Sc4Ru2NiGa in R-3m / SevenNet-0 (machine-learned potential) (remark: without LO-TO splitting) / top optical phonon: 211 cm-1